Calculated properties

Formula	Symmetry	System	Functional	Remark	Result
La₂AlSi	Amm2, No. 38	(010) surface plane, film 6.7 angstroms in thickness	DFT-r2SCAN	-	specific surface energy 1.19 J/m^2
CrRu₃	P6̄m2, No. 187	tungsten on the chromium site, 1 out of 9	MS-PBEl	doubtful: it includes the strain energy of another functional's geometry	substitution energy E_sub -0.33 eV
CaIr2GaSi	-	(100) film, about 8 Å thick (on the ordered crystal's own axes)	vdW-DF	-	D(E) averaged from about 0.2 eV below to about 0.2 eV above EF 0.429 states/eV per atom
PtSbS	P2₁3, No. 198	tellurium on the sulfur site, 1 out of 8	optB88-vdW	-	D(E) averaged from about 0.4 eV below to about 0.4 eV above EF 0.415 states/eV per atom